formula  symmetry  method  result
triclinic BaFe2(P2O7)2  #2  HSE06 hybrid DFT  computed min. direct gap 4.16 eV
cubic AgAsF6  #225  HSE06 hybrid DFT  computed energy gap 4.07 eV